Computed values

MACE-MPA-0 (machine-learned potential) gives Ca4Ni (Pm-3m) an isotropic shear modulus μ (Hill approximation) of 13.10 GPa, an E_Hill of 33.05 GPa, a C11 of 42.92 GPa, a C12 of 13.21 GPa, a C44 of 12.04 GPa and a Poisson's ratio (Voigt–Reuss–Hill average) of 0.262.

SevenNet-0 (machine-learned potential) gives CsRb2BiF6 (R3) an isotropic shear modulus μ (Hill approximation) of 9.98 GPa, an E_Hill of 26.33 GPa, a C11 of 42.45 GPa, a C12 of 22.41 GPa, a C13 of 17.16 GPa and a C33 of 27.83 GPa.